Computed values

| Crystal | Space group | System | Functional | Remark | Result |
|---|---|---|---|---|---|
| gallium mononitride (GaN) | - | S_N-Fe_Ga complex, charge 0, spin 2, about Cs symmetry, nucleus: S with 3 Ga at 2.23 to 2.24 Å and 1 Fe at 2.29 Å, part of the defect, 2.29 Å from the atom with the most spin | HSE06 | the isotropic part lacks core polarization | principal ³³S hyperfine value (smallest in size) 10.5 MHz; principal ³³S hyperfine value (middle in size) 10.7 MHz; principal ³³S hyperfine value (largest in size) 13.8 MHz |
| second intermediate in the aqueous cleavage of the Ge-N bond of GeF3-NH2 (a cluster model of the oxidised surface of a nitride of Ge) by F⁻ | - | 3 further explicit waters, etchant at 1 mol/L, associative path; at this point: adduct | B3LYP-D4/C-PCM | - | Ge-N distance (bond to the leaving group) 1.868 Å; Ge-O distance (new bond) 1.775 Å; angle between the new bond and the bond to the leaving group 122 degrees |
| the reaction MoOCl4* → MoCl4* + O* on Mo(110) precovered with 14.3 Al per nm² | - | 1.12 nm² cell | harmonic transition-state theory on optB88-vdW//rev-vdW-DF2 | the same calculation in rev-vdW-DF2 missed its lab check on clean surfaces' barriers; the saddle has no imaginary mode on a rigid slab; may be too fast, as any rise to the separated fragments isn't counted | log10 of the reaction probability per collision from the gas (300 °C) 0.0 |
| bare anatase TiO2(101) surface | - | reaction Ti(dmae)2* + Hdmae(g) → Ti(dmae)3* + H* (on O) (dmae = 2-dimethylaminoethoxide) at a top Ti atom (originally bonded to 5 O), surface unit cell of 1.55 nm² | ωB97M-V//r2SCAN+rVV10 | not checked against measurements; a state may be metastable; crowded by its periodic images | reaction energy of the ligand's uptake -0.58 eV |
| β-Si3N4(0001) with 6.0 NH2 and 6.0 NH per nm² | - | reaction Si-N-H* + Si2Cl6 → Si-N-Si(SiCl3)Cl2* + HCl (next cycle's ligand exchange; following N-H* + SiCl4 → N-SiCl3* + HCl and then N-SiCl3* + NH3 → N-SiCl2(NH2)* + HCl and then N-SiCl2(NH2)* + NH3 → N-SiCl(NH2)2* + HCl and then N-SiCl(NH2)2* + NH3 → N-Si(NH2)3* + HCl; the grafted Si is bonded to one NH of the surface; SiCl3 = trichlorosilyl), 1.50 nm² cell | HSE06-D3(BJ)//r2SCAN+rVV10 | - | theoretical gap of the thin slab with its surface states (before the step) 4.11 eV; highest occupied level of the slab (before the step, relative to vacuum) -4.95 eV; lowest unoccupied level of the slab (before the step, relative to vacuum) -0.84 eV; theoretical gap of the thin slab with its surface states (at the transition state) 4.21 eV; theoretical gap of the thin slab with its surface states (after the step, with any gaseous product gone) 4.25 eV; highest occupied level of the slab (after the step, with any gaseous product gone, relative to vacuum) -5.66 eV |
| splitting of SiF3–CH3 (a cluster mimicking low-k organosilica) at the Si–C bond by F⁻ in water | - | 6 additional explicit water molecules, 1 M etchant, associative mechanism | ωB97M-V/SMD//B3LYP-D4 | this method missed its lab check; in ωB97M-V/SMD it lies below a neighboring minimum, so is no barrier from that side; the vibrations don't confirm a saddle | Gibbs energy of the second transition state relative to the separated reactants (Si-O forms, 25 °C) 4.1 kJ/mol |
| bilayer of GaSe-type GaInTe2 (Te-Ga-In-Te from the bottom) in AbbA BaaB stacking | - | atomic planes listed from the bottom, A/B/C for anions and a/b/c for cations | rev-vdW-DF2 with spin-orbit coupling | not checked against measurements | valence band maximum relative to the vacuum above (at 0.14 of the way from Γ to M) -5.131 eV; share of the valence band maximum on layer 1 from the bottom 39 %; share of the valence band maximum on layer 2 from the bottom 61 %; conduction band minimum relative to the vacuum above (at M) -4.481 eV; share of the conduction band minimum on layer 1 from the bottom 53 %; share of the conduction band minimum on layer 2 from the bottom 47 % |
| the gas-phase protolysis Pt(acac)2 + (CH3)3CNH2 → Pt((CH3)3CNH)(acac) + Hacac | - | Hacac: acetylacetone (enol), acac: acetylacetonate | transition-state theory with Eckart tunneling on PW6B95-D3(BJ)//ωB97X-D3(BJ) | the same calculation in ωB97M-V missed its lab check on rates | log10 of the rate constant in cm³ molecule⁻¹ s⁻¹ (100 °C, high-pressure limit) -27.8; log10 of the rate constant in cm³ molecule⁻¹ s⁻¹ (200 °C, high-pressure limit) -24.9; log10 of the rate constant in cm³ molecule⁻¹ s⁻¹ (300 °C, high-pressure limit) -23.3; log10 of the rate constant in cm³ molecule⁻¹ s⁻¹ (400 °C, high-pressure limit) -22.1 |
| gaseous MgCl(NCO) | - | name: chloro(isocyanato)magnesium | G0W0@ωB97X-D3(BJ)//ωB97X-D3(BJ) | not checked against measurements | binding energy of occupied level 8 (counted from the highest, with levels of like energy grouped) 28.2 eV; binding energy of occupied level 9 (counted from the highest, with levels of like energy grouped) 33.3 eV |
| amorphous oxide with a metal composition of In:Ga:Zn = 4:1:1 | - | O atom (bonded to 3 In and 1 Ga; 3.56 Å from the defect) at interstitial H (charge +1; as a hydroxyl; nearest metals In at 2.5 Å, In at 2.5 Å, In at 2.8 Å, In at 3.0 Å and In at 3.3 Å) | HSE06 on r2SCAN geometries | such values missed their lab check; a learned potential made the glass | quadrupole coupling C_Q of ¹⁷O -2.93 MHz |
| Ta substituting for Ni at the Σ9 (221)[1-10] symmetric tilt grain boundary in CsCl-type NiAl | - | substituting on the most compressed Ni site, one solute atom per 0.74 nm² | r2SCAN | not checked against measurements | segregation energy from a substitutional site in bulk NiAl (negative if bound) -0.51 eV |
| reaction SiH3CH3* → SiH2CH3* + H* on Si-terminated CoSi2(111) precovered with 0.7 iPr-dad per nm² | - | 1.49 nm² cell, iPr-dad: 1,4-diisopropyl-1,4-diazabutadiene | RPBE//rev-vdW-DF2 | DFT didn't follow the whole path; an earlier saddle may be higher; the clean surface's cell may differ in width | energy of the transition state less that on the clean surface, both relative to the gas -0.22 eV |
| bare amorphous Al2O3 | - | C atom (bonded to 3 H and In; one of 2 alike) of intact adsorbed InMe3, coverage 0.90 per nm² | r2SCAN ΔSCF on r2SCAN+rVV10 geometries | its lab check passed, but had no case like this; one small patch, and a learned potential made the glass; partly dissociated, with a bond stretched by over 18%; at best metastable, as a reacted form is lower | core-level C 1s binding energy (from the vacuum level of the adsorbate-free surface, calibrated to one measured line) 289.57 eV |
| wurtzite Al0.67Sc0.33N(0001) capacitor with short-circuited Mo(110) electrodes | - | 8 cation planes thick, ordered alloy with zigzag chains of the rarer cation, bcc Mo strained to fit the film, abrupt single-domain model, polarized from bottom to top, with one N moved from the film's outermost layer into the electrode at the bottom interface, one per 83 Å², neutral cell | RPBE on r2SCAN+rVV10 geometries | not checked against measurements; includes a change in the film far from the defect; includes a slide or shear of the stack | energy to move that N into the electrode 1.54 eV |
| diamond cubic Si | Fd-3m | Sn on Si's site next to interstitial Cu, net spin 0 μB at charge +1 and 1 μB at charge 0 | HSE06 + one-dimensional multiphonon theory | depends on the cell's size; from an extrapolated curve; other routes probably dominate; such values missed their lab check badly, and real capture can be far faster | direct multiphonon capture cross-section at 300 K (electron capture at charge +1) 8.5e-15 cm²; direct multiphonon capture cross-section at 150 K (electron capture at charge +1) 1.1e-14 cm²; direct multiphonon capture cross-section at 450 K (electron capture at charge +1) 8.1e-15 cm²; direct multiphonon capture coefficient at 300 K (electron capture at charge +1) 1.8e-07 cm³/s; activation energy of the capture cross-section near 300 K (electron capture at charge +1) -0.01 eV |
| GB diffusion of Cl in the Σ5 (310)[001] symmetric tilt GB of fcc Cu | - | - | r2SCAN | this method missed its lab check | energy of the substitutional Cl above the most stable state of Cl there 0.07 eV; energy of the pair of substitutional Cl and a vacancy on Cu sites above the most stable state of Cl there 0.00 eV; energy of the Cl interstitial or interstitialcy above the most stable state of Cl there 0.38 eV |